| formula | symmetry | case | functional | result |
|---|---|---|---|---|
| Pd4AuCuSn4 | Pm | - | MACE-MPA-0 (machine-learned potential) | bulk modulus 97 GPa |
| C6H18N8O6S2 | #2 | -1.2% biaxial strain in the (001) plane | HSE06+D3 | calculated smallest direct gap 4.314 eV; energy relative to the unstrained cell 0.560 meV/atom; mean in-plane stress, positive in tension -0.519 GPa |